NbFeO$_{3}$ [Pnma]; r2SCAN+U; total magnetic moment per atom 0.60 μ_B/atom
Al$_{3}$ZrC$_{3}$ [P-6m2]; DFT (r2SCAN); total magnetic moment per atom 0.09 μ_B/atom